{"compound": "non-crystalline Ga₂O₃", "system": "O atom (of a hydroxyl; neighbours Ga at 1.85 Å (which has 4 O), Ga at 1.94 Å (5 O); H at 0.969 Å; 0.97 Å from the defect) at interstitial H (charge -1; as a hydroxyl; nearest metals Ga at 2.4 Å, Ga at 2.4 Å, Ga at 2.8 Å, Ga at 3.0 Å and Ga at 3.3 Å)", "method": "LAK on r²SCAN geometries", "remark": "such values missed their lab check; a learned potential made the glass; metals trap two of the electrons, and in HSE06 such forms are almost never as stable as charge +1; includes a lasting rearrangement of the glass; the sign means little, as η is near 1", "¹⁷O quadrupolar coupling constant C_Q [MHz]": -7.30, "EFG tensor asymmetry": 0.84}